Simulation summary

[PBEsol] SbI3 (antimony triiodide), nanosheet: hole mass (harmonic mean over directions) = 1.661 m_e
[PBEsol] O8ScTa2Y (P2, #3): shortest distance from Ta to its first shell of neighbours = 1.890 Å, longest distance from Ta to its first shell of neighbours = 2.179 Å
[PBE+D3(BJ)] TaW2MoS8 (P-6m2): volume = 17.7 Å³/atom
[SevenNet-0 (machine-learned potential)] In5P2Sb3 (I-4m2): bulk modulus = 40 GPa